r2SCAN predicts that Pt₆CoV₂ [Fmmm] has a Fermi-level density of states of 0.67 per eV per atom.
r2SCAN predicts that Sn₂InSr₂ [P4/mnc] has a Fermi-level density of states of 0.25 per eV per atom.
r2SCAN predicts that Cu₄CaSi₂ [Cmmm] has a Fermi-level density of states of 0.32 per eV per atom.
r2SCAN predicts that Ir₂LaP₂ [P4/nmm] has a Fermi-level density of states of 0.37 per eV per atom.
r2SCAN gives InY₂N [P6₃/mmc] a Fermi-level density of states of 0.53 per eV per atom.
r2SCAN gives PdSe₂ [Pnnm] a Fermi-level density of states of 0.58 per eV per atom.
r2SCAN gives Ir₄Dy₃Ge₁₃ [Pm-3n] a Fermi-level density of states of 0.34 per eV per atom.
r2SCAN predicts that IrTeSe₂ [P1] has a Fermi-level density of states of 0.033 per eV per atom.